First-principles data

compound; space group; system; theory; result
hexagonal BaHfAs2; P63/mmc, #194; -; r2SCAN; N(E) within ~0.4 eV of EF 0.135 states/eV per atom
(010) orthorhombic PtNi4CuAl4 surface; Amm2, #38; film thickness 3.8 Å; r2SCAN; "average nearest-neighbour interatomic distance 2.471 Å; distance between the top and bottom atomic planes of the slab 2.225 Å; smallest interatomic separation 2.409 Å"